First-principles data

At the r2SCAN+rVV10 level, a film of AuSn4(001) on K2PdCl6(111) (remark: this method failed a lab check: work of separation) shows a work of separation of 0.706 J/m². At the r2SCAN+rVV10 level, a film of Ta(100) on TbN(100) (remark: this method failed a lab check: work of separation) shows a work of separation of 2.09 J/m². According to r2SCAN+rVV10, a film of WN(10-10) on Ca4Bi2O(001) (remark: this method failed a lab check: work of separation) has a work of separation of 1.05 J/m². According to r2SCAN+rVV10, a film of Ag2SiS3(001) on TaON(11-1) has a work of separation of 0.508 J/m², a shortest distance across of 2.25 Å and an interface dipole of 0.0213 eV. According to r2SCAN+rVV10, P4/mmm BaNb7O9(001) on Fm-3m HfC(100) has a work of separation of 1.17 J/m², a shortest distance across of 2.22 Å and a contact potential of -1.33 eV. At the r2SCAN+rVV10 level, a film of Pt(110) on Ag2O(110) (remark: this method failed a lab check: work of separation) shows a work of separation of 2.41 J/m². At the r2SCAN+rVV10 level, a film of Pt(100) on InGa3N4(010) [wurtzite (11-20)] (remark: this method failed a lab check: work of separation) shows a work of separation of 2.91 J/m². At the r2SCAN+rVV10 level, a film of Ni2Si(100) on Cu2HgSiTe4(110) (remark: this method failed a lab check: work of separation) shows a work of separation of 1.87 J/m².